Simulation summary

B3LYP-D4/C-PCM predicts that the GeH2(OH)-SiH3 + H2O2 reaction in water (Ge–Si bond oxidation, cluster model of SiGe) (3 additional explicit water molecules, 1 M etchant, stepwise oxidation) (remark: this method missed its lab check; ωB97M-V's barriers for Ge and SiGe are far above those from measured etch rates) has a ΔG at 25 °C from the lower to the upper of the two points defining the ωB97M-V barrier of 85.1 kJ mol⁻¹.
B3LYP-D4/C-PCM predicts that the oxidation of the Ge–Ge bond in the germanium cluster model GeH(GeH3)F–GeH3 by peracetic acid in aqueous solution (3 additional explicit water molecules, 1 M etchant, stepwise oxidation) (remark: this method missed its lab check; ωB97M-V's barriers for Ge and SiGe are far above those from measured etch rates) has a ΔG at 25 °C from the lower to the upper of the two points defining the ωB97M-V barrier of 102.8 kJ mol⁻¹.
B3LYP-D4/C-PCM predicts that the aqueous cleavage of the Si-Si bond of SiH2(SiH3)-SiH3 (a cluster model of silicon) by HCl (3 further explicit waters, etchant at 1 mol/L, its parts already together, direct path with no adduct) (remark: this method missed its lab check) has a ΔG at 25 °C from the lower to the upper of the two points defining the ωB97M-V barrier of 140.8 kJ mol⁻¹.
B3LYP-D4/C-PCM gives Si-H cleavage by OH⁻(aq) in Si(OH)3-H (extra explicit waters: 3, etchant: 1 M, mechanism: associative) (remark: this method missed its lab check) a ΔG at 25 °C from the lower to the upper of the two points defining the ωB97M-V barrier of 75.8 kJ mol⁻¹.
B3LYP-D4/C-PCM gives the cleavage by aqueous H3PO4 of the Ge–N bond in a Ge(OH)3-NH2 cluster modeling the oxidized surface of germanium nitride (extra explicit waters: 3, etchant: 1 M, mechanism: associative) (remark: this method missed its lab check) a ΔG at 25 °C from the lower to the upper of the two points defining the ωB97M-V barrier of 39.3 kJ mol⁻¹.
B3LYP-D4/C-PCM gives the aqueous cleavage of the Si-Cl bond of SiCl3-Cl by OH⁻ (3 further explicit waters, etchant at 1 mol/L, associative path) (remark: this method missed its lab check) a ΔG at 25 °C from the lower to the upper of the two points defining the ωB97M-V barrier of 56.1 kJ mol⁻¹.
B3LYP-D4/C-PCM gives the aqueous cleavage of the Si-H bond of SiH-H on an edge of a ten-atom cage cut from silicon and capped with H, as on a (100) face (a cluster model of silicon) by F⁻ (extra explicit waters: 3, etchant: 1 M, mechanism: associative) (remark: this method missed its lab check) a ΔG at 25 °C from the lower to the upper of the two points defining the ωB97M-V barrier of 129.5 kJ mol⁻¹.
B3LYP-D4/C-PCM gives the aqueous cleavage of the Ge-O bond of Ge(OH)3-OSiH3 (a cluster model of SiGe's oxide) by water (helped by NH3) (3 further explicit waters, etchant at 1 mol/L, associative path) (remark: this method missed its lab check) a ΔG at 25 °C from the lower to the upper of the two points defining the ωB97M-V barrier of 35.6 kJ mol⁻¹.
B3LYP-D4/C-PCM gives the reaction in which H2O2 oxidizes the Si-Si bond of the silicon model cluster Si(SiH3)2(OH)-SiH3 in water (3 additional explicit water molecules, 1 M etchant, stepwise oxidation) (remark: this method missed its lab check) a ΔG at 25 °C from the lower to the upper of the two points defining the ωB97M-V barrier of 101.2 kJ mol⁻¹.
B3LYP-D4/C-PCM predicts that the aqueous cleavage of the Si-O bond of Si(CH2SiH3)(OH)2-OSiH3 (a cluster model of a low-k film or a silane's monolayer) by HF (extra explicit waters: 3, etchant: 1 M, mechanism: associative) (remark: this method missed its lab check) has a ΔG at 25 °C from the lower to the upper of the two points defining the ωB97M-V barrier of 72.8 kJ mol⁻¹.
B3LYP-D4/C-PCM gives the reaction of HF2⁻ with Ge(GeH3)2F-H (a germanium cluster model) in water that breaks the Ge–H bond (extra explicit waters: 3, etchant: 1 M, mechanism: associative) (remark: this method missed its lab check; ωB97M-V's barriers for Ge and SiGe are far above those from measured etch rates) a ΔG at 25 °C from the lower to the upper of the two points defining the ωB97M-V barrier of 125.0 kJ mol⁻¹.
B3LYP-D4/C-PCM gives Si-Si scission by HF(aq) (Si model cluster: Si(OH)3-SiH3) (extra explicit waters: 6, etchant: 1 M, mechanism: associative) (remark: this method missed its lab check) a ΔG at 25 °C from the lower to the upper of the two points defining the ωB97M-V barrier of 88.7 kJ mol⁻¹.
B3LYP-D4/C-PCM gives Si–N bond cleavage in SiH2(NH2)-NHSiH3 (a cluster model of H-rich nitride or polysilazane) by HF2⁻ in aqueous solution (extra explicit waters: 3, etchant: 1 M, mechanism: associative) (remark: this method missed its lab check; probably overstates the barrier, as another protonated group would leave first; ωB97M-V's Si-N barriers are far below those from measured etch rates) a ΔG at 25 °C from the lower to the upper of the two points defining the ωB97M-V barrier of 49.0 kJ mol⁻¹.
B3LYP-D4/C-PCM gives the aqueous cleavage of the Si-O bond of Si(CH3)2(OH)-OSiH3 (a cluster model of a low-k organosilicate) by acid hydrolysis with H3O⁺ (3 further explicit waters, etchant at 1 mol/L, associative path) (remark: this method missed its lab check; probably too high, as the hydronium must stay beside the bond) a ΔG at 25 °C from the lower to the upper of the two points defining the ωB97M-V barrier of 108.9 kJ mol⁻¹.
B3LYP-D4/C-PCM predicts that the aqueous oxidation of the Ge-Si bond of GeF3-SiH3 (a cluster model of SiGe) by peracetic acid (3 further explicit waters, etchant at 1 mol/L, multistep oxidation) (remark: this method missed its lab check; ωB97M-V's barriers for Ge and SiGe are far above those from measured etch rates) has a ΔG at 25 °C from the lower to the upper of the two points defining the ωB97M-V barrier of 50.8 kJ mol⁻¹.
B3LYP-D4/C-PCM gives the aqueous oxidation of the Si-Si bond of SiH2(OH)-SiH2SiH3 (a cluster model of silicon) by H2O2 (3 further explicit waters, etchant at 1 mol/L, multistep oxidation) (remark: this method missed its lab check) a ΔG at 25 °C from the lower to the upper of the two points defining the ωB97M-V barrier of 95.6 kJ mol⁻¹.